Simulation summary

Crystal & Symmetry & System & Theory & Remark & Result \\
\hline
trigonal Al$_{8}$Cu$_{2}$MoW & P312 & In$_{Al}$ defect (next to 6 Al, 3 Cu and 3 W), 1 in 24 & PET-OMat-S (machine-learned potential) & - & ΔE$_{sub}$ 1.06 eV \\
rhombohedral CuV$_{3}$Ti$_{2}$ & R$\bar{3}$m & - & HSE06 & - & volume per atom 14.2 Å³ per atom \\
tetragonal PtTa & P4/nmm & neutral Ta$_{Pt}$ defect, 32-atom cell & r2SCAN & - & average outward relaxation of the first-neighbor shell around the defect 0.007 Å; maximum host-atom displacement 0.143 Å \\
pyroxene-type GaBiO$_{3}$ & - & - & r2SCAN & - & enthalpy of formation -1.71 eV atom⁻¹ \\
tetragonal ZnAs$_{2}$ & I4$_{1}$22 & neutral V$_{As}$ defect, 24-atom cell, As-rich & PBEsol & - & ΔE$_{f}$ 1.54 eV \\
tetragonal Al$_{2}$Zn$_{2}$Ca & I4/mmm & - & HSE06 & - & bulk modulus 63 GPa \\
monoclinic SnGaInAu$_{3}$ & P2$_{1}$/m & neutral V$_{Au}$ defect (next to 3 Au, 3 Ga, 3 In and 1 Sn), 24-atom cell, from the pure elements & OFR2 & doubtful: it includes the strain energy of another functional's geometry & ΔE$_{f}$ 1.00 eV \\
monoclinic Ga$_{2}$In$_{3}$AlTe$_{6}$ & Cm & - & r2SCAN & - & electronic density of states near the Fermi level (within about 0.4 eV) 0.367 states/eV per atom; mixing energy relative to In$_{2}$GaTe$_{3}$ and Al$_{2}$GaTe$_{3}$ in the C2/m structure -1.500 meV per atom \\